Calculated properties

r²SCAN gives an O vacancy with added N near the interface of SiO2 on Si3N4 (0.2 Å from interface 1 on the amorphous Si3N4 side) (remark: one site in one model; the glass itself may hold the carrier; the same calculation in HSE06 missed its lab check) a trap energy E_T − E_V for the 0/-1 transition, with respect to the a-Si3N4 valence band of 0.76 eV.